Q: What does r²SCAN give for ScMg₂Pd₂Ga (space group Pmc2₁)?
A: The CIELAB lightness L* is 83, the a* value is -1, the CIELAB b* (+ yellow, − blue) is 5 and the C*ab is 5.

Task: estimate the r²SCAN result for BaIr2Zn3 (space group Cmcm).
Answer: CIELAB lightness L* 77, a* value 1, CIELAB b* (+ yellow, − blue) 6 and C*ab 6

Task: estimate the r²SCAN result for Zr₆As₂N (space group C2/m).
Answer: CIELAB lightness L* 77, a* value 0.00, CIELAB b* (+ yellow, − blue) 2 and C*ab 2

Q: What does r2SCAN+rVV10 give for Cu₂ZrTe₃ (space group P2₁/m)?
A: The CIELAB lightness L* is 69, the a* value is -2, the CIELAB b* (+ yellow, − blue) is -1 and the C*ab is 2.

Task: estimate the r²SCAN result for β-TiFeH (space group Pmma).
Answer: CIELAB lightness L* 74, a* value 0.00, CIELAB b* (+ yellow, − blue) -3 and C*ab 3

Task: estimate the r²SCAN result for VW₃Cr₂ (space group P4/mmm).
Answer: CIELAB lightness L* 80, a* value -1, CIELAB b* (+ yellow, − blue) 0.00 and C*ab 1

Task: estimate the r²SCAN result for SrMgIn2 (space group P4/mmm).
Answer: CIELAB lightness L* 82, a* value 7, CIELAB b* (+ yellow, − blue) -1 and C*ab 8

Q: What does r²SCAN give for Ca₂Si₃ (space group Cmcm)?
A: The CIELAB lightness L* is 59, the a* value is 18, the CIELAB b* (+ yellow, − blue) is -10 and the C*ab is 21.

Q: What does r²SCAN give for BaIrPd₂In₄ (space group R3̄m)?
A: The CIELAB lightness L* is 76, the a* value is 2, the CIELAB b* (+ yellow, − blue) is 17 and the C*ab is 18.

Task: estimate the r2SCAN+rVV10 result for BaAuBi (space group P6₃/mmc).
Answer: CIELAB lightness L* 77, a* value -1, CIELAB b* (+ yellow, − blue) 9 and C*ab 9

Q: What does r²SCAN give for Mg₃Pt₄Si₂ (space group C2/m)?
A: The CIELAB lightness L* is 84, the a* value is 0.00, the CIELAB b* (+ yellow, − blue) is 6 and the C*ab is 6.

Task: estimate the r²SCAN result for NbW₂Ir₃ (space group P4/mmm).
Answer: CIELAB lightness L* 81, a* value -2, CIELAB b* (+ yellow, − blue) 0.00 and C*ab 2

Task: estimate the r2SCAN+U result for CuPtO2 (space group Pmmm).
Answer: CIELAB lightness L* 68, a* value -2, CIELAB b* (+ yellow, − blue) 15 and C*ab 15

Task: estimate the r2SCAN+rVV10 result for AgSb₄Te₇ (space group P3̄m1).
Answer: CIELAB lightness L* 85, a* value 1, CIELAB b* (+ yellow, − blue) -3 and C*ab 3

Q: What does r²SCAN give for La2Cu4ZnAl3 (space group P-4m2)?
A: The CIELAB lightness L* is 78, the a* value is 5, the CIELAB b* (+ yellow, − blue) is 0.00 and the C*ab is 5.

Task: estimate the r²SCAN result for LaTaRu₂ (space group P4/mmm).
Answer: CIELAB lightness L* 78, a* value 5, CIELAB b* (+ yellow, − blue) 2 and C*ab 5

Q: What does r²SCAN give for RhZnGa₂ (space group Cmcm)?
A: The CIELAB lightness L* is 75, the a* value is 6, the CIELAB b* (+ yellow, − blue) is 3 and the C*ab is 6.

Task: estimate the r²SCAN result for Pd₂Cu₂Ag₂Au (space group C2/m).
Answer: CIELAB lightness L* 82, a* value 1, CIELAB b* (+ yellow, − blue) 6 and C*ab 6

Q: What does r²SCAN give for FeGaAl (space group Pmmm)?
A: The CIELAB lightness L* is 74, the a* value is 3, the CIELAB b* (+ yellow, − blue) is 9 and the C*ab is 9.

Task: estimate the r²SCAN result for Pd₅InGe (space group P4/mmm).
Answer: CIELAB lightness L* 84, a* value 0.00, CIELAB b* (+ yellow, − blue) 3 and C*ab 3

Q: What does r²SCAN give for Sr₂PtCu (space group Amm2)?
A: The CIELAB lightness L* is 73, the a* value is 0.00, the CIELAB b* (+ yellow, − blue) is 5 and the C*ab is 5.

Task: estimate the r²SCAN result for Ni₂Sb₃As (space group Pm).
Answer: CIELAB lightness L* 83, a* value -1, CIELAB b* (+ yellow, − blue) 0.00 and C*ab 1

Q: What does r²SCAN give for LaY2RhAl3Si2 (space group Amm2)?
A: The CIELAB lightness L* is 77, the a* value is -1, the CIELAB b* (+ yellow, − blue) is 0.00 and the C*ab is 1.

Task: estimate the r²SCAN result for CaPd₆In₆ (space group Immm).
Answer: CIELAB lightness L* 83, a* value -1, CIELAB b* (+ yellow, − blue) 10 and C*ab 10